Simulation summary

Task: estimate the r2SCAN+rVV10 result for antipolar orthorhombic (Pbca) HfO2 with La on 6.25% of the cation sites, Al on 6.25% of the cation sites and compensating vacancies on 3.12% of the O sites (stress-free, one quasi-random Hf28La2Al2O62 cell) (remark: not checked against measurements; the polar phase is strongly distorted).
Answer: ΔE relative to the polar Pca2_1 phase -9.6 meV per formula unit

Q: What does r2SCAN+rVV10 give for an F atom (bonded to 3 W of the surface) of reacted MoF6 (split into F4Mo (on W) and 2 × F (on W)) on clean W(110) surface (θ = 0.88 nm⁻²) (remark: other products may be lower)?
A: The shortest F–W bond length to the surface is 2.11 Å, the length of the longest bond from fluorine to surface tungsten is 2.34 Å and the vertical position with respect to the top non-H surface atom prior to adsorption is 1.5 Å.

Q: What does RPBE give for palladium replacing molybdenum (Pd_Mo) in α-MoSi2 (remark: not checked against measurements)?
A: The defect relaxation volume is 2.9 Å³, the slope of the defect formation energy versus biaxial strain in the (001) plane (tensile positive) is -80 meV/% and the ∂E_form/∂ε for [100] uniaxial loading with free lateral relaxation, tensile strain positive is -30 meV/%.

Task: estimate the transition-state theory on rev-vdW-DF2//r2SCAN+rVV10 result for the reaction MoO2Cl2 → MoO2Cl* + Cl* at a full inhibitor layer of hexanethiol (bound by HexSH → C6H13* + S* + ½ H2; 2.6 per nm²), less one molecule per cell, on clean Mo(110) surface (cell footprint 1.54 nm², gas pressure set to 10 Pa) (remark: not checked against measurements; an upper limit; with estimated vibrations).
Answer: log10 of the site-normalized net reaction rate in s⁻¹ at 250 °C, with competing channels neglected 4.2, log10 of the site-normalized net reaction rate in s⁻¹ at 400 °C, with competing channels neglected 4.2 and log10 of the site-normalized net reaction rate in s⁻¹ at 550 °C, with competing channels neglected 4.1

Q: What does rev-vdW-DF2 give for an adlayer of iPr-amd on Co/Si-terminated CoSi2(110) (1.62 nm² cell, iPr-amd: N,N'-diisopropylacetamidinate)?
A: The WF at 0.6 per nm² is 4.16 eV, the average QTAIM (Bader) charge per adsorbate at 0.6 nm⁻² is -0.66 e, the WF at 1.2 per nm² is 3.58 eV, the average QTAIM (Bader) charge per adsorbate at 1.2 nm⁻² is -0.71 e, the WF at 1.9 per nm² is 3.16 eV and the average QTAIM (Bader) charge per adsorbate at 1.9 nm⁻² is -1.01 e.

Q: What does r2SCAN+rVV10 give for the 180° domain wall on (110) in tetragonal BaTiO3 (at -1% biaxial strain across the polar axis) (remark: not checked against measurements)?
A: The calculated band-gap energy (of a single domain, on the supercell's k-mesh) is 2.30 eV, the calculated band-gap energy (with the walls, on the supercell's k-mesh) is 2.29 eV, the valence band maximum relative to that of a single domain is 0.00 eV and the CBM relative to the single-domain CBM is -0.01 eV.

Q: What does transition-state theory on rev-vdW-DF2//r2SCAN+rVV10 give for the reaction aniline → C6H6N* + H* (by C-H scission) on NiSi(010) (bare, space group Pnma, shortest axis b) (cell footprint 1.13 nm², gas pressure set to 10 Pa) (remark: this method missed its lab check on sticking probabilities; assumes that the H is carried off; the slab has a lower form; with estimated vibrations)?
A: The log10 of the site-normalized net reaction rate in s⁻¹ at 150 °C, with competing channels neglected is 0.0, the log10 of the site-normalized net reaction rate in s⁻¹ at 250 °C, with competing channels neglected is 2.5, the log10 of the site-normalized net reaction rate in s⁻¹ at 350 °C, with competing channels neglected is 3.5 and the log10 of the site-normalized net reaction rate in s⁻¹ at 450 °C, with competing channels neglected is 2.8.

Q: What does B2GP-PLYP-D3(BJ)//ωB97X-D3(BJ) give for gaseous Pt(O2CH) (name: (formato)platinum) (remark: not checked against measurements; lacks the spin-orbit correction)?
A: The VIE is 9.31 eV.

Task: estimate the HSE06 hybrid DFT result for the titanium interstitial (Ti_i) in β-N4Si3 in P6_3/m (charge +2, spin 1, about S6 symmetry, nucleus: Si with 4 N at 1.70 to 1.77 Å, 2.84 Å from the atom with the most spin, mean of 6 alike) (remark: the isotropic part lacks core polarization).
Answer: smallest-magnitude principal value of the ²⁹Si hyperfine tensor -0.33 MHz, ²⁹Si A-tensor principal component of second-largest magnitude -0.48 MHz and silicon-29 hyperfine interaction along the principal axis of strongest coupling -2.24 MHz

Task: estimate the HSE06 on r2SCAN geometries result for an O atom (neighbours Zn at 2.00 Å (which has 5 O), In at 2.03 Å (5 O), In at 2.05 Å (4 O); 2.31 Å from the defect) at an O vacancy (charge +2; the missing O was bonded to 2 In and 2 Zn; nearest metals In at 2.1 Å, Zn at 2.6 Å, Zn at 2.6 Å, In at 2.7 Å and Zn at 3.2 Å) in amorphous In-Zn oxide (In:Zn = 1:3) (remark: such values missed their lab check; a learned potential made the glass; includes a lasting rearrangement of the glass).
Answer: NQCC C_Q for ¹⁷O 2.78 MHz and ηQ 0.70

Task: estimate the r2SCAN+rVV10//rev-vdW-DF2 result for cyclo[CH(SiCl3)CHCHCHCH]* on Si-terminated TaSi2(10-12) (remark: the same calculation in rev-vdW-DF2 missed its lab check on binding energies).
Answer: ΔG of adsorption at 200 °C and a pressure of 10 Pa, harmonic adsorbate model 0.03 eV, ΔG of adsorption at 300 °C and a pressure of 10 Pa, harmonic adsorbate model 0.34 eV and ΔG of adsorption at 400 °C and a pressure of 10 Pa, harmonic adsorbate model 0.64 eV

Q: What does HSE06 on r2SCAN geometries give for P63mc ZnO containing 1.2×10²¹ cm⁻³ of Si_Zn substitutional defects (2.78% of Zn sites) (neutral dopants on a regular lattice, r2SCAN cell of the dopant-free crystal, SOC off) (remark: this method missed its lab check)?
A: The calculated ΔEg (undoped host, same electron density, jellium background) is -0.243 eV, the blue shift of the absorption edge of the undoped host at the same electron concentration in jellium is 1.733 eV, the optical mass of the pristine host at the same free-electron density with compensating jellium is 0.514 m₀ and the unscreened ωp of the jellium-compensated pristine host at equal electron concentration is 2.51 eV.

Task: estimate the r2SCAN + Landauer transport result for the a fault with a vector of about [0.44 -0.38 0.5], which began as the Al-rich antiphase boundary on (2 1 0) with displacement vector 1/2[1 -1 1] in CsCl-type RhAl (remark: this method missed its lab check on pure metals' clean boundaries; it slid to another displacement vector as it relaxed).
Answer: ASR (area-specific resistance) 1.72 fΩ m², mean electron reflection probability 42.9 % and ballistic Landauer conductance per unit area 0.2496 ×10¹⁵ S/m²

Task: estimate the RPBE result for a substitutional indium impurity (In_Ru) in hcp Ru in P6_3/mmc (remark: the same calculation in PBEsol missed its lab check).
Answer: lowest eigenvalue of the elastic dipole tensor (positive for lattice expansion) 10.2 eV, P2, elastic dipole tensor eigenvalue with P1 ≤ P2 ≤ P3 (positive for expansion) 10.2 eV and largest principal value of the elastic dipole tensor (positive for lattice expansion) 15.2 eV

Task: estimate the DFT-LDA result for anatase TiO2 co-doped with 1 Sc and 1 Sb on Ti sites per 8 formula units (minimum-energy configuration among those examined, no residual stress, sp. gr. Cm) (remark: not checked against measurements).
Answer: calculated band-gap energy 2.22 eV

Q: What does r2SCAN+rVV10 give for brookite TiO2(100) (Pbca, free-standing slab, 6 cation layers) (indexing cell 9.2 Å × 5.4 Å × 5.1 Å, HCl uptake of 1 per 28 Å² per side) (remark: not checked against measurements; these methods wrongly put other TiO2 phases below rutile)?
A: The energy with respect to bulk rutile (P42/mnm) and gas-phase HCl at 0 K is 146.6 meV per cation and the E_rel of the parent bulk (ref. bulk rutile, P42/mnm) is -15.8 meV per cation.

Q: What does RPBE give for V_Rh-mediated Nb_Rh diffusion in Rh in Fm-3m (path: the lowest for long-range travel) (remark: a rival form or path lies close; the same calculation in PBEsol missed its lab check)?
A: The migration volume (positive if pressure raises the barrier) is 3.2 Å³, the biaxial strain sensitivity of the activation energy for migration, (111) plane, tension positive, signed minimum over orientations is -90 meV/%, the strain derivative of the migration barrier for biaxial strain in the (111) plane (tensile positive), maximum over orientations is -50 meV/%, the minimum strain derivative of the migration barrier over orientations, uniaxial stress along [100] (tensile strain positive) is -122 meV/% and the max. dE_m/dε over orientations (uniaxial stress ∥ [100], tensile ε > 0) is 46 meV/%.

Q: What does GGA-PBEsol give for wurtzite Al0.67Sc0.33N with Zn on 2.08% of the cation sites and Ti on 2.08% of the cation sites (stress-free, one quasi-random Al30Sc16TiZnN48 cell) (remark: not checked against measurements)?
A: The a-axis lattice constant is 3.278 Å and the cell parameter c is 4.965 Å.

Q: What does PBEsol on HSE06 geometries give for N on O's site in wurtzite ZnO in P63mc (charge 0, spin 1/2, about Cs symmetry, nucleus: O with 4 Zn at 1.98 to 1.99 Å, 3.14 Å from the atom with the most spin) (remark: its structure isn't quite that of the measured centre)?
A: The isotropic hyperfine interaction with the oxygen-17 nucleus is -7.26 MHz, the A_dip(¹⁷O) (A∥ = A_iso + 2A_dip) is -9.11 MHz, the ¹⁷O quadrupole coupling constant is -0.85 MHz and the site spin magnetisation (Voronoi-cell integration) is 0.055 electrons.

Task: estimate the HSE06 hybrid DFT result for a Ga dangling bond (backed by three N) near the interface of HfO2 on GaN(0001) (0.7 Å into the GaN from interface 1, the Ga face, (0001), of GaN against HfO2, total charge 0, reaction: Ga• + H2 → Ga-H + H) (remark: one path at one site in one model; the released atom ends up bonded, not free; not checked against measurements).
Answer: IS energy referenced to the separated reactants, neutral dangling bond and gas-phase H2 0.31 eV and asymptotic reaction energy (separated reactants to separated products) 1.05 eV

Q: What does r2SCAN+rVV10 give for polar orthorhombic (Pca21) HfO2 with Si on 6.25% of the cation sites (cell and ions relaxed to zero stress, single Hf30Si2O64 SQS cell)?
A: The average dynamical charge of Si, Born (transverse) is 4.36 e, the average dynamical charge of Hf, Born (transverse) is 5.18 e and the average dynamical charge of O, Born (transverse) is -2.56 e.

Q: What does r2SCAN+rVV10 on rescaled r2SCAN geometries give for O trapped at a vacancy of Ni in Ni3Al in Pm-3m (O next to 4 Ni, including the vacancy's formation, O taken from O2 gas, removed Ni referred to the pure element) (remark: not checked against measurements; run without spin, though r2SCAN would give the crystal moments)?
A: The solution energy without ZPE correction is -0.02 eV and the impurity solution energy after r2SCAN zero-point correction is 0.00 eV.

Task: estimate the HSE06-D3(BJ)//r2SCAN+rVV10 result for the reaction SiH2Cl2(g) → SiH2Cl* + Cl* (dissociative adsorption) at the two atoms of one dimer (bare Si and bare Si) on H-terminated Si(001)-(2×1) apart from the reaction site, with one P atom in the nearest equivalent top-layer site not bonded to the reaction site (P not H-terminated, 2.36 nm² slab cell) (remark: not checked against measurements).
Answer: precursor-state adsorption energy before reaction (negative = bound) -0.55 eV and energy change on going from the separated reactants to the product -2.58 eV

Task: estimate the rev-vdW-DF2 result for decomposition of adsorbed CH3C(CH3)N to adsorbed CH3CN and adsorbed CH3 on N/Ti-terminated TiN(100) (remark: not checked against measurements).
Answer: reaction energy E_rxn, non-interacting separate adsorbates 0.81 eV

Task: estimate the ωB97M-V/C-PCM//B3LYP-D4 result for the aqueous cleavage of the Si-Sn bond of SiF3-SnH3 (a cluster model of SiGeSn) by OH⁻ (3 further explicit waters, etchant at 1 mol/L, associative path) (remark: this method missed its lab check).
Answer: Gibbs energy of the fourth intermediate relative to the separated reactants (with the bond broken and a new group on the center, 25 °C) -75.7 kJ/mol, relative Gibbs energy of TS5 (H transfer, 25 °C, separated reactants = 0) -77.3 kJ mol⁻¹ and Gibbs free energy of the product complex relative to the separated reactants at 25 °C -173.5 kJ mol⁻¹

Q: What does a collision-limit estimate on r2SCAN-D4//PBE0-D3(BJ) give for the gas-phase reaction GeF4(PMe3) → GeF4 + PMe3 (remark: not checked against measurements)?
A: The upper-limit estimate of log10(k∞ / s⁻¹) at T = 200 °C is 7.9, the upper-limit estimate of log10(k∞ / s⁻¹) at T = 300 °C is 9.7 and the upper-limit estimate of log10(k∞ / s⁻¹) at T = 400 °C is 10.9.

Q: What does rev-vdW-DF2 give for AlBr adsorbed on the (110) facet of Al3Ta with Al as the terminating layer (remark: this method missed its lab check; the surface itself rearranges; some starts fell apart, so it may be short-lived)?
A: The adsorption energy, with more negative values meaning stronger binding is -1.56 eV and the formation energy relative to Al(s), HBr(g) and H2(g) is -1.18 eV.

Task: estimate the GGA-PBEsol result for the A step (close-packed, with a square microfacet) on the (111) surface of Ir in Fm-3m (unreconstructed, monatomic step, from vicinal (223), terrace width 11.0 Å).
Answer: reduction in step energy per period due to relaxation 143 meV, number of extra broken bonds per step period relative to the terraces (3.25 Å cutoff) 2, period along the step edge 2.71 Å and step height h 2.21 Å

Task: estimate the scalar-relativistic r2SCAN result for an isolated pair of neutral Be and O atoms (lowest electronic state found).
Answer: HOMO level at 0.25 Å separation -3.43 eV, HOMO level at 0.3 Å separation -3.70 eV, HOMO level at 0.35 Å separation -3.93 eV, HOMO level at 0.4 Å separation -4.10 eV, HOMO level at 0.45 Å separation -4.21 eV and HOMO level at 0.5 Å separation -4.23 eV

Q: What does PBEsol + defect scattering theory give for Al vacancy in Al3Ni in Pnma (the 4c Al site) (remark: not checked against measurements)?
A: The Δρ0,avg/c in the dilute limit is 24.6 μΩ cm per at.%.

Q: What does LAK on r2SCAN geometries give for an O atom (bonded to 1 In and 2 Ga; 2.25 Å from the defect) at interstitial H (charge +1; as a hydroxyl; nearest metals Ga at 2.4 Å, In at 2.7 Å, Ga at 2.8 Å, Ga at 3.0 Å and In at 3.2 Å) in In-Ga-O in the amorphous phase (In:Ga at. ratio 2:1) (remark: such values missed their lab check; a learned potential made the glass)?
A: The NQCC C_Q for ¹⁷O is 5.85 MHz.

Task: estimate the transition-state theory on rev-vdW-DF2//r2SCAN+rVV10 result for bis(cyclopentadienyl)ruthenium adsorbed on hydroxylated m-ZrO2(-111) slab carrying 4.5 bridging OH per nm² (surface cell area 1.33 nm²) (remark: not checked against measurements).
Answer: Arrhenius E_des for intact molecular desorption at 250 °C 0.59 eV, common logarithm of k_des in s⁻¹ for the molecularly adsorbed species leaving intact at 150 °C 9.6, common logarithm of k_des in s⁻¹ for the molecularly adsorbed species leaving intact at 250 °C 10.9, common logarithm of k_des in s⁻¹ for the molecularly adsorbed species leaving intact at 350 °C 11.8 and common logarithm of k_des in s⁻¹ for the molecularly adsorbed species leaving intact at 450 °C 12.5